First-principles data

| compound | symmetry | case | method | remark | result |
|---|---|---|---|---|---|
| 4H-SiC | P63mc | K on Si's site, 4H polytype, quasi-cubic (k) Si site, charge +1, 2 unpaired electrons, no free-carrier scattering, 1e20 defects/cm³, averaged over directions | HSE06 (partly with r2SCAN force constants) + T-matrix and Boltzmann transport | the same calculation in r2SCAN missed its lab check on dopants that give free carriers; leaves out scattering by the defect's spin or reorientation; from a small supercell, whose images affect the defect strongly | lattice thermal conductivity at 300 K with defect scattering from the mass difference only 413 W/(m K) |
| β-Ga<sub>2</sub>O<sub>3</sub> | - | Rh substitutional on Ga, octahedral Ga site, neutral, averaged over directions | HSE06 (partly with r2SCAN force constants) + T-matrix and Boltzmann transport | the same calculation in r2SCAN missed its lab check | lattice thermal conductivity at 300 K for a defect concentration of 1 × 10¹⁷ cm⁻³ 16.2 W/(m K); 300 K lattice thermal conductivity at a defect density of 1E18 cm-3 16.2 W/(m K); κ<sub>ph</sub> (T = 300 K, n<sub>def</sub> = 1 × 10¹⁹ cm⁻³) 16.2 W/(m K); κ<sub>ph</sub> (T = 300 K, N<sub>def</sub> = 1 × 10²⁰ cm⁻³) 15.8 W/(m K); phononic thermal conductivity at 300 K with 1 × 10²¹ defects per cubic centimetre 13.0 W/(m K) |
| rhombohedral ZnInGaO<sub>4</sub> | R3m, #160 | B in an interstitial position, ordered model, charge +3, no free-carrier scattering, averaged over directions | PBEsol (partly with r2SCAN force constants) + T-matrix and Boltzmann transport | the same calculation in r2SCAN missed its lab check on dopants that give free carriers; the defect's scattering is probably a little low; the real, disordered material conducts heat much less well | lattice thermal conductivity at 300 K for a defect concentration of 1 × 10¹⁷ cm⁻³ 22.7 W/(m K); 300 K lattice thermal conductivity at a defect density of 1E18 cm-3 22.4 W/(m K); κ<sub>ph</sub> (T = 300 K, n<sub>def</sub> = 1 × 10¹⁹ cm⁻³) 20.1 W/(m K); κ<sub>ph</sub> (T = 300 K, N<sub>def</sub> = 1 × 10²⁰ cm⁻³) 12.8 W/(m K) |